Formula; Space group; System; Functional; Remark; Result; expt.
Ag2SnTe2Se; Cmc2_1, orthorhombic; interstitial Ni (Ni_i); r²SCAN+rVV10, against HSE06's band edges; -; "depth of the donor charge transition level from the CBM 0.04 eV; distance of the deepest charge transition level from the closer band edge 0.04 eV"; -
B6P; R-3m; (12-32) surface; r²SCAN+rVV10; may be polar; surface energy per unit area 3.32 J/m2; -
Mn2B3; Cmcm, orthorhombic; -; r²SCAN+rVV10; -; "theoretical density 5.96 g/cm^3; decomposition energy (negative if stable) 39 meV atom⁻¹; energy of cohesion 5.54 eV/atom; DOS(EF) 0.32 per eV per atom"; -
chalcopyrite CdSnAs2; I-42d; -; DFT-HSE06; -; calculated Eg (direct) 0.27 eV; band gap = 0.26 eV (chalcopyrite, 0 K)
Sr2CuF6; Cmce, orthorhombic; -; r²SCAN+U; -; calculated Eg (direct) 4.19 eV; -
Sr8Ga16S31 (1 -1 1); P1, triclinic; -; DFT-r2SCAN; -; surface energy per unit area 0.47 J/m2; -
Y3PTe3; P21/m; (001) surface; DFT-r2SCAN; on (001), O next to Y, H to Te and Y; "r2SCAN H2O* dissociation barrier 1.02 eV; ΔE‡_diss from H2O(g) (r²SCAN) 0.11 eV; DFT-r2SCAN energy of side-by-side H2O dissociation products -0.03 eV; energy of the H2O dissociation transition state with the r2SCAN functional 0.107 eV"; -
TiTeSe; P3m1; -; PBEsol with the coupling to phonons; -; γ 4.57 mJ/(mol K²); -
Ti5Zn2Al (0 0 1); I4/mmm, tetragonal; -; DFT-r2SCAN; -; ΔE_H* (r2SCAN) -1.131 eV; -
Co4Al3Ge; R-3m, rhombohedral; -; DFT-r2SCAN; -; mean atomic volume 11.5 Å3/atom; -
Ni7Ir3 (3 1 0); C2/m, monoclinic; -; DFT-r2SCAN; -; work function Φ 4.90 eV; -
HgGa4As4Se; Cm, monoclinic; -; HSE06+D3; -; net spin moment 0.00 μB per atom; -
AcBiOTe2; P4/nmm, tetragonal; -; the study of doping limits (r²SCAN, against HSE06's band edges); -; "n-type doping limit below the conduction band minimum -0.24 eV; Fermi-level limit for hole doping, measured upward from the top of the valence band 0.33 eV"; -
LiYS2; R-3m, rhombohedral; -; DFT-HSE06; -; calculated band gap Eg 2.84 eV; -
Ba2VO4 (0 1 0); P2_1/c, monoclinic; -; r²SCAN+U+rVV10; -; surface energy per unit area 0.84 J/m2; -
ordered In1.5Ga0.5O3; R-3, rhombohedral; -; DFT-r2SCAN; -; "theoretical density 6.94 g/cm^3; decomposition energy (negative if stable) 20 meV atom⁻¹; energy of cohesion 4.60 eV/atom"; -
AgCuCdSiSe4; I-4; -; r²SCAN+rVV10; -; "elongation of the crystal's equilibrium form 1; ECS flatness 1.373; percentage of total facet area from the dominant form in the equilibrium morphology 21 %; Wulff-shape surface energy Σγ_hkl A_hkl/ΣA_hkl 0.53 J/m2; 5 nm particle formation energy -0.332 eV/atom; sphericity Ψ of the equilibrium particle shape 0.94"; -
Ga2SiS; P-4m2; -; DFT-r2SCAN; -; mean atomic volume 21.6 Å3/atom; -
Rb2AgVSe4 (0 1 2); Fddd, orthorhombic; -; r²SCAN+rVV10; -; surface energy per unit area 0.28 J/m2; -
GeS (0 1 0); Cmcm, orthorhombic; -; r²SCAN+rVV10; -; surface energy per unit area 0.13 J/m2; -
Hf3AlC2 MAX phase; P6_3/mmc, hexagonal; -; DFT-r2SCAN; -; "theoretical density 10.65 g/cm^3; energy of cohesion 7.26 eV/atom; DOS(EF) 0.219 per eV per atom"; density = 10.65 g/cm³ (theoretical density from lattice parameters)
MoRu3; P6_3/mmc, hexagonal; -; DFT-PBEsol; -; net spin moment 0.00 μB per atom; -
ordered Cd0.5Zn0.5S; P-4m2, tetragonal; Sb dopant on a S site (Sb_S); r²SCAN, against HSE06's band edges; -; "acceptor ionization energy 1.53 eV; distance of the deepest charge transition level from the closer band edge 1.01 eV"; -
Nd3HoZr4O14 (21-31); R-3m, rhombohedral; -; DFT-r2SCAN; -; surface energy per unit area 1.24 J/m2; -
ordered InAs0.875P0.125; F-43m, cubic; interstitial Ge (Ge_i); r²SCAN+rVV10; -; "binding energy Eb of one inserted Ge atom -3.75 eV; lattice volume expansion due to a single germanium interstitial 29.6 Å³; total magnetic moment of the cell with one extra Ge atom relative to the pristine cell 0.00 μ_B"; -
KLi2AsSe4; I-42m; -; r²SCAN+rVV10; -; "theoretical density 3.65 g/cm^3; decomposition energy (negative if stable) -10 meV atom⁻¹; energy of cohesion 3.16 eV/atom"; -
PbCu16B15Se32; I-4, tetragonal; -; DFT-r2SCAN; the magnetic order is undecided; "largest atom-resolved magnetic moment 0.08 μ_B; saturation magnetic polarisation Js 0.01 T; abs(P(EF)) 5 %"; -
V5Ga2C3; R-3m; -; DFT (LDA); -; net spin moment 0.00 μB per atom; -
Sr; Fm-3m, cubic; -; r²SCAN+rVV10; -; "theoretical density 2.59 g/cm^3; decomposition energy (negative if stable) 10 meV atom⁻¹; energy of cohesion 1.94 eV/atom; DOS(EF) 0.69 per eV per atom"; density = 2.6 g/cm³ (α, 300 K), cohesive energy = 160.7 kJ/mol (enthalpy of formation of monatomic gas at 298 K)
Ho2Pd3Al9; Cmcm; -; DFT-r2SCAN; 4f moments left out; net spin moment 0.00 μB per atom; -
Nd5Ni2Bi; I4/mcm; (100) surface; DFT-r2SCAN; -; work function Φ 2.90 eV; -
MnFeSi2 (1 0 1); P2_1, monoclinic; -; DFT-r2SCAN; -; surface energy per unit area 1.93 J/m2; -